Calculated properties

crystal  space group  theory  result
triclinic LaFeSn2  P-1, triclinic  r2SCAN  elastic constant C44 32.4 GPa; elastic constant C55 40.3 GPa; elastic constant C66 32.4 GPa; elastic constant C14 1.3 GPa; elastic constant C15 -1.2 GPa; elastic constant C16 -1.9 GPa
monoclinic Cu2PdF8  P21/c, monoclinic  r2SCAN  formation energy from the elements -1.65 eV/atom